DFT results

Task: estimate the DD-PBE0 on HSE06 geometries result for a N_{O}-Zr_{Hf} pair in m-HfO2 (charge 0, spin 1/2, on the O site with 3 Hf at a mean 2.08 Å, about C1 symmetry, nucleus: O with 1 Zr at 2.04 Å and 2 Hf at 2.05 to 2.15 Å, 2.79 Å from the atom with the most spin) (remark: this charge is never the stable one; the sign means little, as η is near 1).
Answer: quadrupole coupling eQVzz/h of ¹⁷O 0.83 MHz